Computed values

When Ga3PtCe [I4mm] is calculated with DFT (r2SCAN), the occupation n_5d per Ce atom is 2.1, the centre of gravity of the occupied Ce 5d states with respect to the Fermi energy is -2.46 eV, the occupation n_4f per Ce atom is 1.2, the centre of gravity of the occupied Ce 4f states with respect to the Fermi energy is -0.35 eV, the occupation n_5d per Pt atom is 8.9 and the centre of gravity of the occupied Pt 5d states with respect to the Fermi energy is -3.70 eV.
When C8H10Br2Cl4N6O2Pd [P-1] is calculated with r2SCAN+rVV10, the occupation n_3p per Cl atom is 5.5 and the occupied Cl 3p band centre relative to the VBM is -2.14 eV.
We ran DFT (r2SCAN) on Pd3ScLa2Ge4 [P-4m2] and found that its occupation n_4d per Pd atom is 9.2, its centre of gravity of the occupied Pd 4d states with respect to the Fermi energy is -3.52 eV, its occupation n_4s per Ge atom is 1.4, its centre of gravity of the occupied Ge 4s states with respect to the Fermi energy is -8.51 eV, its occupation n_4p per Ge atom is 2.9 and its centre of gravity of the occupied Ge 4p states with respect to the Fermi energy is -2.67 eV.
When Ca5In2Sn [I4/mcm] is calculated with DFT (r2SCAN), the occupation n_5p per Sn atom is 4.2 and the centre of gravity of the occupied Sn 5p states with respect to the Fermi energy is -1.51 eV.
We ran DFT (r2SCAN) on Rh3ZnO6 [Cmmm] and found that its occupation n_3d per Zn atom is 9.9, its centre of gravity of the occupied Zn 3d states with respect to the Fermi energy is -5.71 eV, its occupation n_4d per Rh atom is 7.2, its centre of gravity of the occupied Rh 4d states with respect to the Fermi energy is -2.81 eV, its occupation n_2p per O atom is 4.9 and its centre of gravity of the occupied O 2p states with respect to the Fermi energy is -4.41 eV.
We ran DFT (r2SCAN) on Pt3ZnO6 [Cmmm] and found that its occupation n_3d per Zn atom is 10, its occupied Zn 3d band centre relative to the VBM is -6.21 eV, its occupation n_5d per Pt atom is 7.9, its occupied Pt 5d band centre relative to the VBM is -4.24 eV, its occupation n_2p per O atom is 4.9 and its occupied O 2p band centre relative to the VBM is -5.53 eV.
We ran DFT (r2SCAN) on Mo2Ga2Al7 [C2/m] and found that its occupation n_3p per Al atom is 2.0 and its centre of gravity of the occupied Al 3p states with respect to the Fermi energy is -4.28 eV.
We ran DFT (r2SCAN) on Cd3(BO3)2 [Pnnm] and found that its occupation n_4d per Cd atom is 9.9, its occupied Cd 4d band centre relative to the VBM is -6.72 eV, its occupation n_2p per B atom is 1.0, its occupied B 2p band centre relative to the VBM is -4.89 eV, its occupation n_2p per O atom is 5.1 and its occupied O 2p band centre relative to the VBM is -3.25 eV.
We ran DFT (r2SCAN) on HoHTe [P-6m2] and found that its occupation n_5d per Ho atom is 2.1, its occupation n_1s per H atom is 1.2, its occupied H 1s band centre relative to the VBM is -3.61 eV, its occupation n_5s per Te atom is 1.6, its occupied Te 5s band centre relative to the VBM is -11.02 eV and its occupation n_5p per Te atom is 4.4.
When In5Au4Sr [C2/m] is calculated with DFT (r2SCAN), the occupation n_5d per Au atom is 9.6, the centre of gravity of the occupied Au 5d states with respect to the Fermi energy is -4.86 eV, the occupation n_5s per In atom is 1.3, the centre of gravity of the occupied In 5s states with respect to the Fermi energy is -5.53 eV, the occupation n_5p per In atom is 2.2 and the centre of gravity of the occupied In 5p states with respect to the Fermi energy is -3.19 eV.
When AlAuSc2 [P4/mmm] is calculated with DFT (r2SCAN), the occupation n_3d per Sc atom is 1.9, the centre of gravity of the occupied Sc 3d states with respect to the Fermi energy is -2.17 eV, the occupation n_5d per Au atom is 9.5, the centre of gravity of the occupied Au 5d states with respect to the Fermi energy is -5.32 eV, the occupation n_3p per Al atom is 2.6 and the centre of gravity of the occupied Al 3p states with respect to the Fermi energy is -2.62 eV.
When FeZnAgF6 [P-31c] is calculated with r2SCAN+U, the occupation n_2p per F atom is 5.7 and the occupied F 2p band centre relative to the VBM is -4.35 eV.